Within DFT-r2SCAN, S at the Σ13 (431)[-111] symmetric tilt grain boundary in fcc Cu (one solute atom per 0.98 nm²) (remark: not checked against measurements) is found to have a free-surface segregation energy from a substitutional site in bulk Cu (negative if bound) (solute left where the cleavage finds it) of -2.57 eV.